DFT results

formula & symmetry & case & functional & remark & formation energy [eV per atom] \\
\hline
K$_2$Pd & P6/mmm, No. 191 & - & PET-OMAD-S (machine-learned potential) & - & 0.30 \\
Al$_5$As$_2$GaP$_4$ & Cm, No. 8 & - & PET-OMAD-S+D3(BJ) (machine-learned potential) & - & -0.43 \\
La$_2$LiO$_6$Ru & C2/m, No. 12 & - & SevenNet-l3i5 (machine-learned potential) & - & -2.43 \\
Br$_6$CsI$_3$Rb$_2$ & C2/m, No. 12 & - & PBEsol & - & -1.14 \\
BBaBiS$_4$ & C2/m, No. 12 & - & PBEsol & - & -0.97 \\
Hf$_3$S$_2$Se$_2$Te$_2$ & P3m1, No. 156 & - & HSE06+D3(BJ) & doubtful: it includes the strain energy of another functional's geometry & -1.43 \\
Co$_2$FeNiPd & P-1, No. 2 & P-1 ordered phase, 60% dissimilar pairs & PBEsol & - & 0.05 \\
Cs$_4$CuKO$_2$Se & P4/mmm, No. 123 & - & HSE06 & - & -1.07 \\
AlBa$_3$SiSn$_2$ & Imm2, No. 44 & - & r2SCAN & - & -0.64 \\
FeRe & Pmma, No. 51 & - & RPA@r2SCAN & doubtful: it includes the strain energy of another functional's geometry & 0.04 \\
Co$_2$CuSc$_4$ & R-3m, No. 166 & - & r2SCAN+rVV10 & doubtful: it includes the strain energy of another functional's geometry & -0.17 \\
Ba$_2$GaIn$_3$Pt$_4$ & P-4m2, No. 115 & - & TM & - & -0.60 \\
As$_4$O$_7$S & P-1, No. 2 & - & r2SCAN+D3(BJ) & - & -1.10 \\
As$_6$La$_5$Lu & C2/m, No. 12 & - & HSE06 & doubtful: it includes the strain energy of another functional's geometry & -1.79 \\
ZrTe5 & Cmcm & - & r2SCAN+D3(BJ) & - & -0.57 \\
AgCrI$_6$Rb$_2$ & P-3m1, No. 164 & - & PBEsol & - & -0.95 \\
As$_2$Ga$_2$In$_3$Sb$_3$ & Cm, No. 8 & - & PBEsol & - & -0.13 \\
C$_5$NbSi$_3$W & P3m1, No. 156 & - & GAM & doubtful: it includes the strain energy of another functional's geometry & 0.48 \\
GaIn$_4$Sb$_6$Sc & Pmm2, No. 25 & - & PBEsol & - & -0.11 \\
CrWZr$_{10}$ & P-1, No. 2 & - & PBEsol & - & 0.08 \\
Ca$_2$InPt$_2$ & Immm, No. 71 & - & r2SCAN+SOC & - & -0.94 \\
RuCo3Rh & R3m & - & r2SCAN & doubtful: it includes the strain energy of another functional's geometry & 0.12 \\
Al$_2$PtTi & P4/mmm, No. 123 & - & MACE-MPA-0 (machine-learned potential) & - & -0.69 \\
HfS$_4$V & I-4, No. 82 & FM state & MS-B86bl & doubtful: it includes the strain energy of another functional's geometry & -0.82 \\
U2CoPtGe & Pmc21 & - & LDA & doubtful: it includes the strain energy of another functional's geometry & -0.34 \\
Zn4InAlO7 & P63/mmc & - & PBEsol & - & -1.83 \\
MoRh4 & I4/mmm & - & PBEsol+D3(BJ)-ATM & - & -0.09 \\
Ba$_2$CoCuN & P4/mmm, No. 123 & - & MS0 & - & -0.17 \\
Mo$_2$Se$_3$Te$_3$Ti & P3m1, No. 156 & - & rev-vdW-DF2 & - & -0.43 \\
Mo$_2$V$_3$ & R-3m, No. 166 & - & OFR2 & doubtful: it includes the strain energy of another functional's geometry & -0.12 \\
AlAs$_4$GaIn$_8$P$_6$ & C2, No. 5 & - & r2SCAN & - & -0.40 \\
Mg$_2$Rh$_4$Si$_3$SnY$_2$ & C2/m, No. 12 & P-1 ordered phase, 46% dissimilar pairs & r2SCAN & - & -0.87 \\